C atoms dispersed at random in the lattice interstices of cobalt disilicide (CoSi2) (space group Fm-3m) (12.1 per 100 lattice sites, begun near sites of Co, with those atoms pushed between the sites instead) was studied in PBEsol (remark: the lattice partly rebuilt itself on relaxing; a cell changed shape, which a film might not allow; not fully relaxed; cells with the interstitials begun elsewhere end lower), where its typical nearest-neighbour C–C separation equals 2.94 Å, its typical separation of C from its nearest Co neighbour equals 3.13 Å, its typical separation of C from its nearest Si neighbour equals 1.85 Å, its typical nearest-neighbour Co–Co separation equals 2.56 Å, its typical separation of Co from its nearest Si neighbour equals 2.24 Å and its typical nearest-neighbour Si–Si separation equals 2.49 Å.